formula & space group & functional & average volume per atom [A^3/atom] \\
\hline
Pd10ZnAg & C2/m & DFT (PBEsol) & 15 \\